Sr<sub>2</sub>YMoO<sub>6</sub> double perovskite was studied in r2SCAN+U, where its volume equals 13.9 Å³ per atom. SrCa<sub>4</sub>Rh in #71 was studied in r2SCAN, where its width of hyperbolic range equals 0.00 eV and its mean interband ε2 from 800 to 2500 nm equals 25. Within r2SCAN, MgAg<sub>12</sub>In<sub>6</sub> in #148 is found to have a states at the Fermi level per eV per atom of its element (Ag 4d) of 0.050, a states at the Fermi level per eV per atom of its element (In 5s) of 0.094 and a states at the Fermi level per eV per atom of its element (In 5p) of 0.58. Mn<sub>2</sub>CrVTe<sub>6</sub> in #146 was studied in r2SCAN+rVV10, where its field gradient Vzz (Cr) equals 0.40 ×10²¹ V/m², its field gradient's asymmetry (Cr) equals 0.00, its quadrupole coupling size (Cr) equals 1.47 MHz, its highest NQR line (Cr) equals 0.734 MHz, its field gradient Vzz (V) equals 1.36 ×10²¹ V/m² and its field gradient's asymmetry (V) equals 0.00. Within r2SCAN shifted to the HSE06 gap, Mg<sub>3</sub>IO<sub>6</sub> in #148 is found to have a calculated onset above band gap of 0.40 eV, an onset of direct absorption at 10 per μm of 2.80 eV, a direct absorption at 589 nm of 0.00 per μm and an efficiency of an ideal solar cell 0.5 μm thick by direct absorption of 4.2 %. Within r2SCAN, LuNiGe<sub>2</sub> in #63 is found to have a mean interband ε2 from 800 to 2500 nm of 30. Within r2SCAN+rVV10 shifted to the HSE06 gap, Zn<sub>3</sub>BeTe<sub>4</sub> in #215 is found to have an onset of direct absorption at 10 per μm of 3.58 eV, a direct absorption at 589 nm of 0.00 per μm and an efficiency of an ideal solar cell 0.5 μm thick by direct absorption of 6.0 %. La<sub>5</sub>Ga<sub>3</sub> in #12 was studied in r2SCAN, where its calculated band gap equals 0.00 eV.